Calculated properties

compound; space group; functional; remark; E_form [eV per atom]
Al3P2Bi; P-4m2, no. 115; HSE; -; -0.4
HfZr4Cu; P4/mmm, no. 123; PET-OMAD-S (machine-learned potential); -; 0.0
Ca2Y2AgAuSe2Te4; Amm2, no. 38; HSE; doubtful: it includes the strain energy of another functional's geometry; -1.4
Ti6Au4InPb; I4/mmm; MACE-MPA-0 (machine-learned potential); -; -0.2
Cs3PS3; R3m, no. 160; r2SCAN+D3(BJ); doubtful: it includes the strain energy of another functional's geometry; -1.2
Zr2Ag2GaAl; P-6m2; LAK; doubtful: it includes the strain energy of another functional's geometry; -0.2
MgCdZnO3; P-3m1, no. 164; GGA-PBEsol; -; -1.7
CaY2F8; C2/m, no. 12; SCAN+rVV10; doubtful: it relaxed to a cell whose proportions differ from the given one's by over 8%; -4.4
TiMo2Si6; C222, no. 21; WC; doubtful: it includes the strain energy of another functional's geometry; -0.6
SrMg5P4; P-3m1, no. 164; GGA-PBEsol; -; -0.8
NbAl2Mn3; P4/mmm, no. 123; r²SCAN; -; -0.2
MnCuPt8; P4/m, no. 83; mBEEF; "not the ground state; doubtful: it includes the strain energy of another functional's geometry"; -0.2
HfZr2Pd; P4/mmm, no. 123; GGA-PBEsol; -; -0.4
Ba2PdCuAl6; R-3m, no. 166; rev-vdW-DF2; doubtful: it includes the strain energy of another functional's geometry; -0.4
Al5P4As; I-4m2, no. 119; revTPSS; -; -0.6
LaCuAs; P63/mmc, no. 194; HSE; -; -1.1
CaMgH2N2; Pnnm; RPA@r2SCAN; -; -0.7
Pb3SnO6; R-3, no. 148; TPSS; doubtful: it includes the strain energy of another functional's geometry; -1.2
Pb2Cd3S3Te2; R3m, no. 160; r²SCAN; -; -0.5
MoNi3; Pm-3n, no. 223; GGA-PBEsol; -; -0.1
HfSc3Ga4Sb4; I4mm, no. 107; DFT-LDA; doubtful: it includes the strain energy of another functional's geometry; -0.5
BaSrNi4; Immm, no. 71; HSE; -; 0.1
Sn4S2SeTe; Cm, no. 8; PET-OMAD-S (machine-learned potential); -; -0.4
CeTeCl; P4/nmm; r²SCAN; -; -2.1